[DFT (r2SCAN)] ZrMnCu2S4 (No. 42): formation energy per atom = -1.02 eV/atom
[TASK] HfOHI (No. 166): electron effective mass = 1.31 m_0